DFT results

Task: estimate the r2SCAN meta-GGA result for Sr2Pd3GaGe4 in P-4m2, #115.
Answer: electronic DOS at the Fermi energy 0.41 per eV per atom

Q: What does r2SCAN meta-GGA give for CsPdH2 in Cmcm, #63?
A: The electronic DOS at the Fermi energy is 0.13 per eV per atom.

Task: estimate the r2SCAN meta-GGA result for Zr2AlN MAX phase.
Answer: electronic DOS at the Fermi energy 0.37 per eV per atom

Q: What does r2SCAN meta-GGA give for BaCaAg17 in R3m, #160?
A: The electronic DOS at the Fermi energy is 0.25 per eV per atom.

Q: What does r2SCAN meta-GGA give for YRh4CuGa2 in P4/mmm, #123?
A: The electronic DOS at the Fermi energy is 0.40 per eV per atom.

Task: estimate the r2SCAN meta-GGA result for La3PdIn12 in P4/mmm, #123.
Answer: electronic DOS at the Fermi energy 0.47 per eV per atom

Task: estimate the r2SCAN meta-GGA result for CeAcB12 in P4/mmm, #123.
Answer: electronic DOS at the Fermi energy 0.17 per eV per atom

Q: What does r2SCAN meta-GGA give for Ti5Ga2C3 in R-3m?
A: The electronic DOS at the Fermi energy is 0.29 per eV per atom.

Q: What does r²SCAN+rVV10 give for NaAg2Cl4 in Imma, #74?
A: The electronic DOS at the Fermi energy is 0.50 per eV per atom.

Q: What does r²SCAN+U give for CoPtAsO6 in P-31c, #163?
A: The electronic DOS at the Fermi energy is 0.35 per eV per atom.

Task: estimate the r2SCAN meta-GGA result for Ti6IrGe2 in P-62m, #189.
Answer: electronic DOS at the Fermi energy 0.57 per eV per atom

Task: estimate the r2SCAN meta-GGA result for BaPdAuZn in R3m, #160.
Answer: electronic DOS at the Fermi energy 0.30 per eV per atom